DFT results

Q: What does GFN1-xTB (tight binding) give for Al3P2As (No. 44) (biaxial ε∥ = +0.5%, (100) plane)?
A: The strain energy per atom is 0.465 meV atom⁻¹ and the half-trace of the in-plane stress tensor (compression negative) is 0.683 GPa.

Q: What does AM05 give for chalcopyrite MgSiP2 (I-42d) (+2.25% shear strain between [100] and [001])?
A: The strain energy per atom is 1.647 meV atom⁻¹ and the stress in shear is 1.130 GPa.

Task: estimate the PBEsol result for Hg2SeTe (No. 160) (biaxial ε∥ = +3%, (11-20) plane).
Answer: strain energy per atom 12.13 meV atom⁻¹ and half-trace of the in-plane stress tensor (compression negative) 2.055 GPa

Q: What does PET-MAD-S 1.6 (machine-learned potential) give for InTaO4 (No. 12) (under uniaxial strain of +0.75% in the [010] direction)?
A: The strain energy per atom is 0.556 meV atom⁻¹ and the uniaxial stress σ (positive in tension) is 1.700 GPa.

Task: estimate the r2SCAN result for Al3PSb2 (No. 119) (biaxial ε∥ = -1.5%, (001) plane).
Answer: strain energy per atom 3.882 meV atom⁻¹ and half-trace of the in-plane stress tensor (compression negative) -1.608 GPa

Task: estimate the r²SCAN+D3(BJ)-ATM result for In2Ga3P4Sb (R3m) (-0.8% biaxial strain in the (0001) plane).
Answer: strain energy per atom 1.503 meV atom⁻¹ and half-trace of the in-plane stress tensor (compression negative) -1.280 GPa

Q: What does PET-OMat-S (machine-learned potential) give for CsSiS3 (No. 2) (under uniaxial strain of +1.5% in the [100] direction)?
A: The strain energy per atom is 1.418 meV atom⁻¹ and the uniaxial stress σ (positive in tension) is 1.019 GPa.

Q: What does PBEsol+SOC give for CuIn2AsSe2 (I-4m2) (+1.5% biaxial strain in the (001) plane)?
A: The strain energy per atom is 2.267 meV atom⁻¹ and the half-trace of the in-plane stress tensor (compression negative) is 0.949 GPa.

Task: estimate the PBEsol result for InBPSb (No. 160) (under uniaxial strain of -1.5% in the [0001] direction).
Answer: strain energy per atom 2.735 meV atom⁻¹ and uniaxial stress σ (positive in tension) -2.601 GPa

Q: What does PET-OMat-S (machine-learned potential) give for InGa3AlSb5 (R3m) (+2% biaxial strain in the (0001) plane, other dimensions held)?
A: The strain energy per atom is 7.642 meV atom⁻¹ and the half-trace of the in-plane stress tensor (compression negative) is 1.893 GPa.

Task: estimate the rVV10 result for CaAgSeCl (No. 166) (biaxial ε∥ = +3%, (0001) plane).
Answer: strain energy per atom 5.671 meV atom⁻¹ and half-trace of the in-plane stress tensor (compression negative) 1.179 GPa

Task: estimate the PBEsol result for Ba3SrNb2O9 (P-3m1) (-1.5% biaxial strain in the (10-10) plane).
Answer: strain energy per atom 3.758 meV atom⁻¹ and half-trace of the in-plane stress tensor (compression negative) -2.584 GPa